Computed values

Compound  System  Functional  Size of cubic forces relative to harmonic forces in per cent for classical thermal motion  Four-phonon share of heat-carrying phonon scattering in per cent  Tunnelling contribution as a percentage of thermal conductivity
α-I$_3$InO$_9$  at a temperature of 300 K  r2SCAN  16  18  33